[LDA] HfTiPtS6 (space group #156), neutral Hf-on-Pt antisite defect, 36-atom cell, from the pure elements (remark: doubtful: it includes the strain energy of another functional's geometry): ΔEf = -2.77 eV
[PET-OMat-S (machine-learned potential)] Rh7Co2 (space group P-31m), neutral Co vacancy, 27-atom cell, Rh-rich (remark: not the ground state): ΔEf = 1.92 eV